a Ba3GeO(010)/Ge2ON2(110) stack was studied in r2SCAN+rVV10, where its work of separation per unit area equals 2.77 J/m^2, its shortest film–substrate distance equals 1.75 Å and its interface dipole equals -2.93 eV.

I-42d AgInS2(110) on I-42d MgGeAs2(110) was studied in r2SCAN+rVV10 with HSE06 band edges (remark: not checked against measurements), where its valence band step from the substrate to the film equals -0.66 eV and its conduction band step from the substrate to the film equals -0.72 eV.

the HfMo2/Si(001) metal-semiconductor junction was studied in r2SCAN with HSE06 band edges (remark: this method failed its lab check), where its electron injection barrier equals 0.24 eV and its hole injection barrier equals 0.88 eV.

Within a dielectric-dependent hybrid+SOC, the LaxBi1−xScO3 (x = 0.5)–SrHfO3 heterointerface, pseudomorphic on KTa0.25Sb0.75O3(001) is found to have a valence band step from the second layer to the first layer of 1.364 eV, a calculated band gap Eg of the first layer of 3.796 eV and a calculated band gap Eg of the second layer of 6.290 eV.

monolayer SnS2 supported on PdBi2 was studied in r2SCAN+rVV10 with HSE06 band edges (remark: this method failed a lab check: a barrier's change between two contacts, against spectra), where its electron injection barrier equals 0.191 eV and its hole injection barrier equals 2.273 eV.

the Ca/CdTe(110) metal-semiconductor junction was studied in DFT (r2SCAN), where its γ_int equals -4.04 J/m^2.

Within DFT (r2SCAN), the TiSe/SiGe(001) metal-semiconductor junction is found to have a γ_int of 0.87 J/m^2.

Within r2SCAN+rVV10, P63/mmc Hf3Al3C5(0001) on Pnma NiSi(111) is found to have a work of separation per unit area of 3.54 J/m^2, a shortest film–substrate distance of 2.14 Å and a contact potential difference Φ(film) − Φ(substrate) of -1.22 eV.

a Ni3Ir gate on HfO2 was studied in DFT (r2SCAN) (remark: a learned potential made the glass; this method failed a lab check: effective work function on HfO₂), where its gate electrode EWF equals 4.410 eV.

a HgCdTe2(001) [zincblende (100)]/CaHI(001) stack was studied in r2SCAN+rVV10, where its work of separation per unit area equals 0.19 J/m^2, its shortest film–substrate distance equals 3.75 Å and its interface dipole equals 0.09 eV.

Within r2SCAN+rVV10 with HSE06 band edges, I-4m2 KGa3(112) on Fm-3m MgO(100) is found to have a valence band step from the substrate to the film of 3.39 eV and a conduction band step from the substrate to the film of -2.78 eV.

Within r2SCAN+rVV10, a Nb(110)/orthorhombic CsPbBr3(010) stack (remark: this method failed a lab check: work of separation) is found to have a work of separation per unit area of 1.67 J/m^2.

Within r2SCAN+rVV10, a Sb(0001)/TlInSe2(110) stack (remark: this method failed a lab check: work of separation) is found to have a work of separation per unit area of 0.28 J/m^2.

Within r2SCAN with HSE06 band edges, largely disordered BeW on amorphous HfO2 (remark: a learned potential made the glass; doubtful) is found to have a hole injection barrier of 4.094 eV.

the Si–Si0.53125Ge0.4375Sn0.03125 heterointerface, pseudomorphic on Si(001) was studied in HSE06+SOC, where its conduction band step from the first layer to the second layer equals 0.147 eV, its valence band step from the second layer to the first layer equals -0.578 eV, its calculated band gap Eg of the first layer equals 1.123 eV and its calculated band gap Eg of the second layer equals 0.691 eV.

RuAl(110) on top of rutile-structured OsO2(110) was studied in r2SCAN+rVV10, where its interface distance d_int equals 1.36 Å.

a PaN(111)/ScAl3(111) stack was studied in r2SCAN+rVV10, where its work of separation per unit area equals 2.98 J/m^2, its shortest film–substrate distance equals 1.92 Å and its contact potential difference Φ(film) − Φ(substrate) equals 0.95 eV.

Within r2SCAN+rVV10 with dielectric-dependent hybrid r2SCAN band edges, an AlGaAs2(100) [zincblende (110)]/ZnSiAs2(110) junction (remark: not checked against measurements) is found to have a valence band step from the substrate to the film of -0.15 eV and a conduction band step from the substrate to the film of -0.06 eV.

the K/BAs(001) metal-semiconductor junction was studied in r2SCAN with HSE06 band edges (remark: this method failed a lab check: a barrier's change between two contacts on one III–V crystal; this method failed a lab check: a barrier's change between two nitrides or other such compounds on Si or Ge), where its electron injection barrier equals 1.70 eV and its hole injection barrier equals 0.06 eV.

Within r2SCAN+rVV10, a LaOCl(001)/MoN(10-10) stack (remark: this method missed its lab check) is found to have a total (electronic + ionic) out-of-plane dielectric constant of the film of 10.5.

Within r2SCAN+rVV10 with HSE06 band edges, rhombohedral Ga2O3(0001) contacted by WC(11-20) (remark: this method failed a lab check: a barrier's change between two metals on one substrate) is found to have an electron injection barrier of 1.12 eV and a hole injection barrier of 3.52 eV.

Within r2SCAN+rVV10, an Ag3Sn(001)/Nb(100) stack is found to have a work of separation per unit area of 2.95 J/m^2, a shortest film–substrate distance of 2.81 Å and a contact potential difference Φ(film) − Φ(substrate) of 0.75 eV.

Within r2SCAN+rVV10 with HSE06 band edges, a monoclinic HfO2(10-1)/BaMg2P2(10-11) junction is found to have a valence band step from the substrate to the film of -2.92 eV and a conduction band step from the substrate to the film of 0.99 eV.

Within r2SCAN+rVV10, monolayer HfSe2 on TaN(100) is found to have an unrelaxed W_sep of 1.467 J/m^2, a vertical distance between the monolayer and the surface of 2.692 Å, a contact work function of 3.129 eV and an E_vac(with sheet) − E_vac(without sheet) of 1.642 eV.